Task: estimate the hybrid DFT (HSE06) result for a neutral manganese-site vacancy (VMn) in orthorhombic SrCaMnSe3 in Cmcm, orthorhombic (supercell of 36 atoms) (remark: not the ground state).
Answer: calculated maximum bandgap in the neighbourhood of the Fermi energy 2.255 eV, M_tot per cell 23 Bohr magnetons and maximum local spin moment 4.373 Bohr magnetons

Task: estimate the PET-OMat-S (machine-learned potential) result for VW8Mo4 in R-3m.
Answer: formation energy from the elements -0.04 eV per atom

Task: estimate the hybrid DFT (HSE06) result for a (11-20) film of MgCuAs (about 8 Å thick (on the ordered crystal's own axes), with Zn for the outermost Mg).
Answer: ionization potential 4.77 eV

Task: estimate the DFT (r2SCAN) result for a neutral tin-site vacancy (VSn) (site 4 of 5) in trigonal Au4AgCu2Sn5 in P3m1, trigonal (36-atom supercell, elemental reference states) (remark: doubtful).
Answer: E_form 0.92 eV

Task: estimate the DFT (r2SCAN) result for hexagonal Zr6RuSi2 in P-62m, hexagonal.
Answer: compression modulus 127 GPa

Task: estimate the HSEsol result for tetragonal TiVAl2 in P4/mmm, tetragonal.
Answer: calculated band gap 0.00 eV

Q: What does DFT (PBEsol) give for a (10-10) slab of Sr2LaAg6 (approximately 14 Å in thickness, {11-20}-oriented in the parent hexagonal frame, copper in place of the outermost silver)?
A: The mean NN distance is 2.755 Å, the thickness d from the bottommost to the topmost atom is 11.36 Å and the nearest-neighbor distance between a substituted site and the rest of the film is 2.539 Å.

Task: estimate the BEEF-vdW result for a neutral Y vacancy in MgYPt2 in Fm-3m (32-atom cell, from the pure elements) (remark: doubtful: it includes the strain energy of another functional's geometry).
Answer: E_form 3.13 eV